With vdW-DF-cx, we obtain for ZnSnO3 (Amm2) an E_form of -1.40 eV atom⁻¹.
With HSE06 hybrid DFT, we obtain for hexagonal TaZn₃ (P6̄m2, #187) (remark: doubtful: it includes the strain energy of another functional's geometry) an E_form of 0.05 eV atom⁻¹.
With SevenNet-0+D3(BJ) (machine-learned potential), we obtain for Mg4CdZnO6 (P-3m1) an E_form of -2.31 eV atom⁻¹.
Calculations on monoclinic Hg₂MgZn₃S₆ (Cm, #8) with MACE-MPA-0 (machine-learned potential) yield an E_form of -0.66 eV atom⁻¹.
With SOGGA, we obtain for tetragonal MgPd₂Ga (P4/mmm, #123) an E_form of -0.70 eV atom⁻¹.
Calculations on diindium pentatelluride(I) with BEEF-vdW yield an E_form of -0.23 eV atom⁻¹. As measured, In2Te5 (phase not stated) has a formation enthalpy of -175.3 kJ/mol, or -0.2596 eV/atom (298.15 K).
With GGA-PBEsol, we obtain for Au2Ag5 (C2/m) an E_form of -0.04 eV atom⁻¹.
Calculations on CoAuSn4 (P4/mmm) with rMS-RPBEl yield an E_form of -0.13 eV atom⁻¹.
With GGA-PBEsol, we obtain for cubic HfTiMoPd (F4̄3m, #216) an E_form of -0.39 eV atom⁻¹.
Calculations on orthorhombic Ca₄SeTe₃ (Cmmm, #65) with r2SCAN meta-GGA yield an E_form of -2.00 eV atom⁻¹.
With MACE-MPA-0 (machine-learned potential), we obtain for LaInC (P4/nmm) (remark: doubtful: it relaxed to a cell whose proportions differ from the given one's by over 8%) an E_form of 0.35 eV atom⁻¹.
Calculations on tetragonal Y₂HfO₃ (I4/mmm, #139) with r2SCAN meta-GGA yield an E_form of -2.69 eV atom⁻¹.
Calculations on tetragonal ZrNi₂Si₂ (I4/mmm, #139) with GGA-PBEsol yield an E_form of -0.90 eV atom⁻¹.
With PET-OMAD-S (machine-learned potential), we obtain for hexagonal LiCuS (P6₃/mmc, #194) an E_form of -0.73 eV atom⁻¹.
With r2SCAN meta-GGA, we obtain for orthorhombic In₃AlP₂Sb₂ (Cmm2, #35) an E_form of -0.29 eV atom⁻¹.
Calculations on Sn2GeSi (I212121) with r2SCAN meta-GGA yield an E_form of 0.09 eV atom⁻¹.
Calculations on YbRu2Si2 (I4/mmm) with MACE-MPA-0 (machine-learned potential) yield an E_form of -0.82 eV atom⁻¹.
With GGA-PBEsol, we obtain for tetragonal Zr₄AgCu (P4/mmm, #123) an E_form of -0.13 eV atom⁻¹.
Calculations on rhombohedral InGa₃P₄ (R3m, #160) with PET-OMat-S (machine-learned potential) yield an E_form of -0.35 eV atom⁻¹.
With r2SCAN meta-GGA, we obtain for TiFeO3 (Amm2) an E_form of -2.46 eV atom⁻¹. When TiFeO3 (ilmenite, R-3) is measured, the formation enthalpy is -288.5 kcal/mol.
Calculations on orthorhombic Zr₆Cr₃Ir₂Au (Cmmm, #65) with r2SCAN meta-GGA yield an E_form of -0.33 eV atom⁻¹.
With SOGGA, we obtain for orthorhombic Zr₂TiAg₃Zn₃In₃ (Cmm2, #35) an E_form of -0.20 eV atom⁻¹.
Calculations on Cu2ZnSnSe4 (I-42m) with vdW-DF3-opt1 (remark: doubtful: it includes the strain energy of another functional's geometry) yield an E_form of -0.35 eV atom⁻¹. As measured, Cu2ZnSnSe4 (I-4) has a formation enthalpy of -391.91 kJ/mol (298 K, calorimetry from elements).
With MACE-MPA-0 (machine-learned potential), we obtain for cubic CdMnCr₄Se₈ (F4̄3m, #216) an E_form of -0.55 eV atom⁻¹.